First-principles data

crystal; space group; method; remark; result
Fe12 P5; R32; r2SCAN meta-GGA; metallic, and in good metals electrons carry most of the heat; "Pugh's ductility index (B/G) 2.02; longitudinal wave velocity 6.29 km s⁻¹; transverse sound velocity 3.44 km s⁻¹; average acoustic velocity 3.83 km s⁻¹; Debye temperature 510 K; theoretical minimum κ_L 1.5 W/mK"
Nb3 Ta3 Ti1; P2₁/m; r2SCAN meta-GGA; -; electronic density of states at the Fermi level N(E_F) 1.46 per eV per atom
Mn1 O12 P3 Sr1 Ti1; Cc; r2SCAN+U; -; "abs(C_Q) for Mn 44.4 MHz; highest zero-field quadrupole resonance frequency of the Mn nuclei 12.9 MHz; principal component of the electric field gradient at the titanium site -1.52 ×10²¹ V/m²; Ti-site field-gradient asymmetry parameter 0.46; abs(C_Q) for Ti 9.08 MHz; highest zero-field quadrupole resonance frequency of the Ti nuclei 1.90 MHz"
P1 Rh1 S1; P2₁3; r2SCAN meta-GGA; -; "rate of change of the band gap with pressure 12.3 meV/GPa; calculated band-gap deformation potential dE_g/d ln V -2.13 eV; calculated logarithmic volume derivative of the minimum direct bandgap -2.15 eV; incompressibility K 174 GPa"
Ba1 Cu1 Sb1; I4₁md; r2SCAN+rVV10; -; B_0 51 GPa
Sc4GeC2; Cmcm; r2SCAN meta-GGA; -; "partial DOS of Sc 3d states at E_F per eV and Sc atom 0.27; partial DOS of Ge 4s states at E_F per eV and Ge atom 0.011; partial DOS of Ge 4p states at E_F per eV and Ge atom 0.20; partial DOS of C 2p states at E_F per eV and C atom 0.088"
Co6 Sn23 Y7; P3̄m1; r2SCAN meta-GGA; -; "principal component of the electric field gradient at the cobalt site 1.86 ×10²¹ V/m²; Co-site field-gradient asymmetry parameter 0.96; abs(C_Q) for Co 18.9 MHz; highest zero-field quadrupole resonance frequency of the Co nuclei 3.65 MHz"
Bi2 In3 Mg1; I4₁/amd; r2SCAN+rVV10; -; "elastic stiffness constant C11 41.3 GPa; elastic stiffness constant C12 41.0 GPa; elastic stiffness constant C13 28.2 GPa; elastic stiffness constant C33 32.5 GPa; elastic stiffness constant C44 3.8 GPa; elastic stiffness constant C66 15.4 GPa"
Y3Ir2Cu2Si4; Immm; r2SCAN meta-GGA; -; "occupation n_4d per Y atom 2.1; normalized first moment of the occupied Y 4d projected density of states about E_F -2.59 eV; occupation n_5d per Ir atom 8.1; normalized first moment of the occupied Ir 5d projected density of states about E_F -3.67 eV; occupation n_3d per Cu atom 9.7; normalized first moment of the occupied Cu 3d projected density of states about E_F -3.73 eV"
Ag1 Pd2 Zn2; P4/mbm; r2SCAN meta-GGA; -; "Re(ε) at 633 nm -6.0; imaginary part of the dielectric function at 633 nm 10"
Ir2 Sc3 Y1; Pmc2₁; r2SCAN meta-GGA; -; "unscreened Drude ħω_p 1.95 eV; minimum unscreened plasma energy over polarizations 1.86 eV; energy of the lowest plasmon mode 12.45 eV; opaque-surface solar absorptance α_sol 48 %; daylight transmission at 10 nm thickness 29 %; hyperbolic bandwidth 0.00 eV"
PbThV2O8; I-4m2; r2SCAN shifted to the HSE06 gap; -; "photon energy hν at the 1 per micron onset of direct absorption 3.92 eV; calculated energy difference ΔE (absorption onset minus band gap) 0.52 eV; photon energy hν at the 10 per micron onset of direct absorption 4.06 eV; direct absorption coefficient at 589 nm 0.00 per μm; limiting efficiency of a 0.5-micrometre-thick solar cell based on the direct absorption spectrum 0.1 %"
Au1 Ga1 Mg2; P4/mmm; r2SCAN meta-GGA; -; "d_NN(Mg–Au) 2.83 Å; d_NN(Mg–Ga) 2.89 Å"
B4 Nb1 Sc1; Immm; r2SCAN meta-GGA; -; "abs(C_Q) for Nb 33.6 MHz; highest zero-field quadrupole resonance frequency of the Nb nuclei 5.53 MHz; principal component of the electric field gradient at the boron site 0.32 ×10²¹ V/m²; B-site field-gradient asymmetry parameter 0.70; abs(C_Q) for B 0.319 MHz; highest zero-field quadrupole resonance frequency of the B nuclei 0.172 MHz"
Eu1 Ge1 Ni2 Si1; I4mm; r2SCAN meta-GGA; -; average volume per atom 16 Å³/atom
C₁₀H₉NO₄; P1̄; r2SCAN+rVV10; -; "occupation n_2p per C atom 2.8; occupied C 2p band centre relative to the VBM -4.57 eV; occupation n_1s per H atom 0.7; occupied H 1s band centre relative to the VBM -5.48 eV; occupation n_2p per O atom 4.5; occupied O 2p band centre relative to the VBM -3.73 eV"
Al1 Ca1 In1; Pnma; r2SCAN meta-GGA; -; "partial DOS of Ca 3d states at E_F per eV and Ca atom 0.29; partial DOS of In 5s states at E_F per eV and In atom 0.051; partial DOS of In 5p states at E_F per eV and In atom 0.21; partial DOS of Al 3p states at E_F per eV and Al atom 0.20"
Ba1 P2 Sc2; P3̄m1; r2SCAN+rVV10; -; "mean net atomic charge of Ba from Bader analysis 1.20 e; mean net atomic charge of Sc from Bader analysis 1.50 e; mean net atomic charge of P from Bader analysis -2.11 e"
Mg1 Rh3; I4/mmm; r2SCAN meta-GGA; -; "ε″ (interband, 3 eV) 19; ε″ (interband, 5 eV) 6.2"
Au1 Ga1 Sr2; Amm2; r2SCAN meta-GGA; -; formation energy -0.6 eV/atom
B6 Ca1 V2; Immm; r2SCAN meta-GGA; -; "NN B–B separation 1.77 Å; d_NN(V–B) 2.17 Å; d_NN(Ca–B) 2.90 Å"
Ba1 Ge1 Ni1 Sn2; I4mm; r2SCAN meta-GGA; -; "occupation n_5p per Sn atom 2.8; normalized first moment of the occupied Sn 5p projected density of states about E_F -3.04 eV; occupation n_4s per Ge atom 1.6; normalized first moment of the occupied Ge 4s projected density of states about E_F -8.28 eV; occupation n_4p per Ge atom 3.1; normalized first moment of the occupied Ge 4p projected density of states about E_F -2.71 eV"
Ba1 Bi2 Ca1 Mg1; Cmc2₁; r2SCAN shifted to the HSE06 gap+SOC; -; "n_a(589 nm) 4.01; real part of the refractive index for E ∥ b at 589 nm 3.76; RI at 589 nm (along c) 4.13"
Cu2 Se2 Te1 Zr1; C2/m; r2SCAN meta-GGA; -; "occupation n_5p per Te atom 4.4; occupied Te 5p band centre relative to the VBM -2.77 eV; occupation n_4p per Se atom 4.7; occupied Se 4p band centre relative to the VBM -3.60 eV"